According to r²SCAN+rVV10, Rb2PdVS4 [Fddd] has a shortest V–S distance of 2.18 Å, a shortest Pd–S distance of 2.37 Å and a shortest Rb–S distance of 3.35 Å. At the r2SCAN level, InZrTaO6 [P-31c] shows a shortest Ta–O distance of 1.99 Å, a shortest Zr–O distance of 2.10 Å and a shortest In–O distance of 2.21 Å. According to r2SCAN, Ca3PdAs2 [Pnma] has a shortest Pd–As distance of 2.58 Å and a shortest Ca–Pd distance of 2.90 Å. At the r2SCAN level, Sr2Au4Ga3Sb [P-4m2] shows a shortest Au–Ga distance of 2.53 Å, a shortest Au–Sb distance of 2.79 Å and a shortest Sr–Au distance of 3.45 Å. At the r²SCAN+rVV10 level, Ag2ZnSnTe4 [I-42m] shows a shortest Zn–Te distance of 2.66 Å, a shortest Ag–Te distance of 2.75 Å and a shortest Sn–Te distance of 2.79 Å. At the r2SCAN level, Mn2Cu5Au5 [C2/m] shows a smallest copper–copper separation d_min of 2.59 Å, a shortest Cu–Au distance of 2.65 Å, a shortest Mn–Cu distance of 2.70 Å and a shortest Mn–Au distance of 2.71 Å. According to r2SCAN, Pd6Cu2Ge [C2/m] has a shortest Pd–Ge distance of 2.49 Å and a shortest Pd–Cu distance of 2.56 Å. According to r²SCAN+rVV10, LiTlPbI4 [P21/m] has a shortest Li–I distance of 2.68 Å, a shortest Pb–I distance of 3.19 Å and a shortest Tl–I distance of 3.36 Å. According to r2SCAN, URhGeO [P4/nmm] has a shortest U–O distance of 2.35 Å and a shortest Rh–Ge distance of 2.42 Å. According to r2SCAN, Y3Ni2Ge4 [C2/m] has a shortest Ni–Ge distance of 2.37 Å, a shortest Y–Ni distance of 2.88 Å and a shortest Y–Ge distance of 2.96 Å. According to r2SCAN, Sr4InBi [Pmmn] has a shortest Sr–In distance of 3.25 Å, a shortest Sr–Bi distance of 3.35 Å and a smallest strontium–strontium separation d_min of 3.72 Å. At the r2SCAN level, La2Ge3 [Immm] shows a smallest germanium–germanium separation d_min of 2.57 Å and a shortest La–Ge distance of 3.15 Å. At the r2SCAN level, Mo12NiSi3 [Pmmm] shows a smallest molybdenum–molybdenum separation d_min of 2.41 Å, a shortest Mo–Ni distance of 2.72 Å and a shortest Mo–Si distance of 2.72 Å. According to r2SCAN, RbAg2PS4 [I-42m] has a shortest P–S distance of 2.06 Å, a shortest Ag–S distance of 2.62 Å and a shortest Rb–S distance of 3.24 Å. According to r2SCAN, LiCuZrSe3 [P21/m] has a shortest Cu–Se distance of 2.39 Å, a shortest Zr–Se distance of 2.64 Å and a shortest Li–Se distance of 2.85 Å. According to r2SCAN, Y3(BO3)S3 [P-1] has a shortest B–O distance of 1.37 Å, a shortest Y–O distance of 2.23 Å and a shortest Y–S distance of 2.72 Å.